First-principles data

Compound & Space group & System & Functional & Result \\
\hline
monoclinic RhPoBr & C2/m & atomically thin sheet, 3 monolayers & optB88-vdW & calculated smallest valence-to-conduction band gap at the same k-point 0.689 eV \\
Ca3Mg2Ag & C2/m & neutral Mg vacancy (next to 2 Ag, 8 Ca and 4 Mg), 36-atom cell, from the pure elements & r2SCAN meta-GGA & ΔEf 0.7 eV \\
SnSi5C2Ge4 & P1 & neutral Si vacancy (site 3 of 5), 24-atom cell & HSE06 hybrid DFT & electronic density of states near the Fermi level (within about 0.4 eV) 0.118 states/eV per atom \\
monoclinic VGaO4 & C2/m & (001) surface, 12.4 Å slab & optB88-vdW & conduction band minimum below the vacuum level 4.8 eV \\